Calculated properties

crystal, space group, system, method, remark, result
Fr2LiInCl6, "Fm-3m, no. 225", "Si_{In} defect, 1 of 4 replaced", DFT-r2SCAN, -, total spin magnetic moment of the cell 1 Bohr magnetons; highest spin moment of any atom 0.367 Bohr magnetons
half-Heusler TiPtGe, -, "Bi_{Pt} defect, 12.5% Bi-doped", DFT-r2SCAN, -, total spin magnetic moment of the cell 2.996 Bohr magnetons; highest spin moment of any atom 0.562 Bohr magnetons
Ba2SrCaTe4, "P2/m, no. 10", "As_{Te} defect (next to 3 Ba, 2 Ca and 1 Sr), 6.25% As-doped", vdW-DF2, -, total spin magnetic moment of the cell 0.915 Bohr magnetons; highest spin moment of any atom 0.566 Bohr magnetons
InAl7PAs7, "Cm, no. 8", "neutral v_{As} defect (site 4 of 5), 32 atoms per supercell", DFT-PBEsol, "doubtful: the moment doesn't fit the electron count, so bands are partly filled on this k-mesh", total spin magnetic moment of the cell 0.867 Bohr magnetons; highest spin moment of any atom 0.078 Bohr magnetons
Cu2CdSiS4, Pmn21, "Zr substituting for Cu, 12.5% Zr", vdW-DF-cx, -, total spin magnetic moment of the cell 0.940 Bohr magnetons; highest spin moment of any atom 0.601 Bohr magnetons
PbRu2O6, P-31m, "neutral Pb-on-Ru antisite, 27-atom cell", PBE0, "doubtful: a missing or small moment may come from starting with too little spin, or none", total spin magnetic moment of the cell 0.250 Bohr magnetons; highest spin moment of any atom 0.495 Bohr magnetons
Cu2CdSnSe3Te, "Cm, no. 8", "Ni_{Cu} defect, 12.5% Ni-doped", DFT-r2SCAN, "doubtful: the moment doesn't fit the electron count, so bands are partly filled on this k-mesh", total spin magnetic moment of the cell 1.167 Bohr magnetons; highest spin moment of any atom 0.938 Bohr magnetons
Ga3P2As, "C2/m, no. 12", "neutral v_{Ga} defect (next to 1 Ga and 3 P), 36 atoms per supercell", WC, doubtful, total spin magnetic moment of the cell 0.333 Bohr magnetons; highest spin moment of any atom 0.076 Bohr magnetons
spinel GeCu2O4, -, "Mo_{Cu} defect, 1 of 8 replaced", DFT-PBEsol, doubtful: it relaxed to a cell whose proportions differ from the given one's by over 8%, total spin magnetic moment of the cell 1.091 Bohr magnetons; highest spin moment of any atom 0.571 Bohr magnetons
Cs2NbOCl5, I4mm, "neutral Cs vacancy, 36-atom cell", r2SCAN+D3(BJ), -, total spin magnetic moment of the cell 1 Bohr magnetons; highest spin moment of any atom 0.221 Bohr magnetons
Sr6N2BiSb, "Fm-3m, no. 225", "neutral v_{N} defect, 30 atoms per supercell", DFT-r2SCAN, doubtful, total spin magnetic moment of the cell 0.186 Bohr magnetons; highest spin moment of any atom 0.004 Bohr magnetons
strontium orthostannate, "P42/ncm, no. 138", "As_{Sn} defect, 1 of 4 replaced", EV93, doubtful, total spin magnetic moment of the cell 0.112 Bohr magnetons; highest spin moment of any atom 0.026 Bohr magnetons
MgTaRuIr, "F-43m, no. 216", "neutral Ta_{Ru} defect, 32 atoms per supercell", DFT-HSE06, doubtful, total spin magnetic moment of the cell 3 Bohr magnetons; highest spin moment of any atom 1.344 Bohr magnetons
Cu2MnGaSe4, "I-42m, no. 121", "Ge_{Ga} defect, 1 of 4 replaced", DFT-HSE06, -, total spin magnetic moment of the cell 17 Bohr magnetons; highest spin moment of any atom 4.346 Bohr magnetons
BaCaGeS4, P21/m, "N substituting for S (site 1 of 3), 1 in 16", DFT (LDA), -, total spin magnetic moment of the cell 1 Bohr magnetons; highest spin moment of any atom 0.452 Bohr magnetons
Cs2NaCrF6, Fm-3m, "neutral Cr vacancy, 40-atom cell", DFT-PBEsol, -, total spin magnetic moment of the cell 6 Bohr magnetons; highest spin moment of any atom 1.885 Bohr magnetons
TiCoPdGa, "F-43m, no. 216", "Hg_{Ga} defect, 1 of 8 replaced", r2SCAN-L, "doubtful: the cells may be in different spin or electronic states, so their differences needn't come from the stated change", total spin magnetic moment of the cell 13.67 Bohr magnetons
GaAl4BN6, P3, "O substituting for N (site 1 of 4), 1 in 18", rSCAN, -, total spin magnetic moment of the cell 1 Bohr magnetons; highest spin moment of any atom 0.225 Bohr magnetons
CoP2O7, C2, "neutral Co-on-P antisite, 30-atom cell", r2SCAN+rVV10, -, total spin magnetic moment of the cell 9 Bohr magnetons; highest spin moment of any atom 2.433 Bohr magnetons
In2AlPAs2, "P3m1, no. 156", "Ge_{Al} defect (next to 1 As and 3 P), 1 of 8 replaced", DFT-PBEsol, "doubtful: the moment doesn't fit the electron count, so bands are partly filled on this k-mesh", total spin magnetic moment of the cell 0.701 Bohr magnetons; highest spin moment of any atom 0.107 Bohr magnetons
GaAlB2As4, Amm2, "Hg substituting for Ga, 1 in 4", DD-RSH-CAM, doubtful, total spin magnetic moment of the cell 0.000 Bohr magnetons; highest spin moment of any atom 0.000 Bohr magnetons
Sr2MgS3, "P-3m1, no. 164", "neutral Cu_{i} defect, 24 atoms per supercell", BLYP, doubtful, total spin magnetic moment of the cell 0.078 Bohr magnetons; highest spin moment of any atom 0.003 Bohr magnetons
LiNbO3-type zinc metagermanate, -, "Nb_{Ge} defect, 1 of 8 replaced", DFT-PBEsol, doubtful, total spin magnetic moment of the cell 0.481 Bohr magnetons; highest spin moment of any atom 0.196 Bohr magnetons
CaZnO2, "P3121, no. 152", "Ag_{Zn} defect, 1 of 9 replaced", WC, -, total spin magnetic moment of the cell 1 Bohr magnetons; highest spin moment of any atom 0.307 Bohr magnetons
YGaI4, C2/m, "neutral Y-on-Ga antisite, 36-atom cell", r2SCAN+rVV10, doubtful, total spin magnetic moment of the cell 0.000 Bohr magnetons; highest spin moment of any atom 0.000 Bohr magnetons
selenium dioxide, "P212121, no. 19", "N_{O} defect (1-fold site), 1 of 16 replaced", PBEsol+D3(BJ), -, total spin magnetic moment of the cell 1 Bohr magnetons; highest spin moment of any atom 0.705 Bohr magnetons
cubic barium fluoride, -, "Lu_{Ba} defect, 1 of 8 replaced", r2SCAN+D3(BJ), -, total spin magnetic moment of the cell 1 Bohr magnetons; highest spin moment of any atom 0.024 Bohr magnetons
orthorhombic zinc germanium nitride, -, "vanadium-for-Ge substitution, 1 of 8 replaced", DFT-PBEsol, -, total spin magnetic moment of the cell 0.974 Bohr magnetons; highest spin moment of any atom 0.734 Bohr magnetons
iridium oxide, "P42/mnm, no. 136", "Re_{Ir} defect, 1 of 8 replaced", DFT-HSE06, doubtful, total spin magnetic moment of the cell 0.000 Bohr magnetons
scheelite-type yttrium orthovanadate, -, "La_{V} defect, 1 of 4 replaced", PBEsol+U, -, total spin magnetic moment of the cell 2 Bohr magnetons; highest spin moment of any atom 0.516 Bohr magnetons
ErAgW2O8, "C2/m, no. 12", "Mo_{W} defect (4-fold site), 1 of 4 replaced", DFT-PBEsol, -, total spin magnetic moment of the cell 6 Bohr magnetons; highest spin moment of any atom 2.885 Bohr magnetons
MgV2O4, I41/amd, "Pd substituting for V, 1 in 8", DFT-HSE06, -, total spin magnetic moment of the cell 1 Bohr magnetons; highest spin moment of any atom 1.652 Bohr magnetons